Calculated properties

Within optB88-vdW//rev-vdW-DF2, the decomposition of chemisorbed or physisorbed AlCl2F to surface-bound AlClF and Cl on Al/Co-terminated CoAl(110) (remark: this method puts whole depositions too far uphill) is found to have a ΔE of reaction with adsorbates at infinite separation of -0.16 eV.
Within RPBE//rev-vdW-DF2, SiH2SiH2* → 2 SiH2* on Si-terminated NiSi2(111) (remark: not checked against measurements) is found to have a ΔE of reaction with adsorbates at infinite separation of 0.48 eV.
Within ωB97M-V//r2SCAN+rVV10, the reaction O-H* + Hf(NMe2)4 → O-Hf(NMe2)3* + HNMe2 (Hf(NMe2)4 = tetrakis(dimethylamido)hafnium) at a full inhibitor layer of ethanol (bound by EtOH + OH* → C2H5O* + H2O; 5.9 per nm²), less one molecule per cell, on a-HfO2 slab with 6.7 surface OH per nm² (1.19 nm² cell) (remark: not checked against measurements; one patch of a glass that a learned potential made) is found to have a ΔE_rxn (separated reactants → adsorbed products) of -0.61 eV.
The reaction Al-O + H2S → Al-SH + H-O of one molecule with one Al-O bond in vitreous Al2O3 (at one 1.88 Å bond picked for a low transition state and for a low product, with the attacked Al bonded to 5 O, and the leaving O to 3 Al at angles of 94° and 131° to the bond) was studied in PBE0-D3(BJ) on r2SCAN+rVV10 geometries (remark: the same calculation in r2SCAN+rVV10 missed its lab check on reaction energies; a learned potential made the glass; other bonds change too; the search is unsure in glasses with a metal; the attacked bond doesn't fully break), where its ΔEr with respect to the isolated gas molecule and the empty glass host (exothermic if < 0) equals -0.20 eV.
The reaction SiMe3(NMe2) → SiMe3* + NMe2* (SiMe3(NMe2) = (dimethylamino)trimethylsilane) on bare tungsten(110) (1.13 nm² cell) was studied in rev-vdW-DF2//r2SCAN+rVV10 (remark: not checked against measurements), where its ΔE_rxn (separated reactants → adsorbed products) equals -2.18 eV.
Within optB88-vdW//rev-vdW-DF2, RuO(acac)* → Ru(acac)* + O* on the Ru(0001) surface (acac: acetylacetonate) (remark: this method puts whole depositions too far uphill) is found to have a ΔE of reaction with adsorbates at infinite separation of -0.33 eV.
CH3C(C)CH* → CH3CCH* + C* on Al/Sc-terminated Al3Sc(111) was studied in rev-vdW-DF2 (remark: not checked against measurements; an adsorbed atom has sunk below the surface), where its ΔE of reaction with adsorbates at infinite separation equals -0.05 eV.
Within RPBE//rev-vdW-DF2, CH3N* dissociation to CH3* + N* at the (111) surface of rhodium (remark: not checked against measurements) is found to have a ΔE of reaction with adsorbates at infinite separation of 0.57 eV.